Calculations on Na2BiSbO4 (C2) (C2 order with 67% unlike pairs) with LAK (remark: doubtful: it includes the strain energy of another functional's geometry) yield an energy relative to the C2 order with 100% unlike pairs of 4.552 meV/atom.